First-principles data

formula & symmetry & case & functional & remark & result \\
\hline
wurtzite ZnO with Na on 16.7% of the cation sites and Y on 16.7% of the cation sites & - & stress-free, one quasi-random Zn32Na8Y8O48 cell, single domain & DFT-LDA & the same calculation in r2SCAN+rVV10 missed its lab check; uncertain, as one strain is very soft; functionals disagree widely & d33 23.0 pm/V \\
β-Si3N4 & P63/m & Ag at an interstitial site, charge 0, spin 1/2, about C3h symmetry, nucleus: Si with 4 N at 1.73 to 1.74 Å, 6.05 Å from the atom with the most spin, mean of 6 alike & HSE & - & spin density integrated over the atom's Voronoi cell 0.001 electrons \\